compound	case	theory	remark	bond length Ta-H [Å]	shortest bond length Ta-N [Å]	longest bond length Ta-N [Å]
bare cubic TaN(100), distorted	surface Ta atom (bonded to H and 5 N; 0.7 Å below the adsorbate-free surface's top heavy atom) beside intact adsorbed SiHMe3, coverage 0.65 per nm²	r2SCAN+rVV10	the thin slab distorts; the surface is metastable, as it has a lower form; at best metastable, as a reacted form is lower	2.00	2.18	2.28